Simulation summary

1. α-cristobalite SiO2(101) with 4.9 single silanols per nm², band of the O-H stretch of OH bonded to Hf (the 3rd highest in wavenumber of 3 such; one mode per cell) at the reacting site before the step Hf-O-H* + SiH(NMe2)3 → Hf-O-SiH(NMe2)2* + HNMe2 (earlier: HfCl4 binds at O-H and loses Cl as HCl, then H2O replaces the grafted group's Cl with OH, releasing HCl (three times)), 1.6 nm² cell: r²SCAN+rVV10 mean length of the stretching bonds 0.962 Å, Cartesian force constant between the bond's two atoms (along the bond) 49.6 eV/Å²